Simulation summary

According to PBE+D3(BJ), Ca2CdF8Sn (P4mm) has a CBM effective mass of 0.80 m₀. According to r2SCAN, HgZnS2 (P63mc) (+0.75% uniaxial strain along [1-100]) has a CBM effective mass of 0.10 m₀. At the PBE+D4 level, Mg3O5Zn2 (C2/m) (+0.8% biaxial strain parallel to (001)) shows a CBM effective mass of 0.27 m₀. According to LDA, MgO3Si (C2/m) (+2% equibiaxial strain in (001), other strain components zero) has a CBM effective mass of 0.37 m₀. According to PBEsol, CsK3Se6 (Cm) has a CBM effective mass of 0.53 m₀. According to GLLB-SC, ilmenite-type GeMgO3 (R-3) has a CBM effective mass of 0.41 m₀. According to r2SCAN, HfO6Sr2Ti (P4/mmm) (remark: doubtful) has a CBM effective mass of 0.71 m₀. At the PBEsol level, 6H-CSi (+2% biaxial strain parallel to (0001)) (remark: doubtful: the result may have an error that comes from the set-up or the analysis) shows a CBM effective mass of 0.45 m₀. In the lab, unstrained CSi (6H, P63mc) shows an electron mass of 0.69 m_e.